Task: estimate the SevenNet-l3i5 (machine-learned potential) result for orthorhombic Ag2GeO3 in #36.
Answer: energy of formation -0.84 eV per atom

Task: estimate the GGA-PBE result for CaZnSn2O6 in R3.
Answer: energy of formation -1.88 eV per atom